First-principles data

| crystal | system | functional | remark | result |
|---|---|---|---|---|
| Pca2₁ ZrO2 with 3.12% Sr on cation sites, compensated by vacancies on 1.56% of O sites | (001) film biaxially strained by -2%, one Zr31SrO63 SQS, P reversal in 32 f.u., lowest path found, path unconstrained | PBEsol | not checked against measurements; the path passes a structure below both polar states | polarization reversal barrier 24.4 meV per formula unit |
| Er-substituted wurtzite GaN (16.7% cation-site substitution) | cell relaxed to zero stress, single Ga40Er8N48 SQS, lowest-energy polarization inversion path found with no imposed uniformity, 48 f.u. | HSE06 on r2SCAN+rVV10 geometries | not checked against measurements | polarization reversal barrier 86.8 meV per formula unit |
| wurtzite AlN with Ca on 12.5% of the cation sites and Ge on 12.5% of the cation sites | stress-free, one quasi-random Al36Ca6Ge6N48 cell, lowest unconstrained path found for polarization reversal in 48 formula units | r2SCAN | not checked against measurements | polarization reversal barrier 63.3 meV per formula unit |
| Pca2₁ ZrO2 with 6.25% Gd on cation sites, compensated by vacancies on 1.56% of O sites | film orientation (001), biaxial strain -1%, one Zr30Gd2O63 SQS, switching path: uniform, polar ↔ spacer layer swap | r2SCAN | not checked against measurements | polarization reversal barrier 24.0 meV per formula unit; total energy change on polarization reversal with the dopant configuration frozen 9.3 meV per formula unit; half the switched polarization along c 48.7 μC/cm² |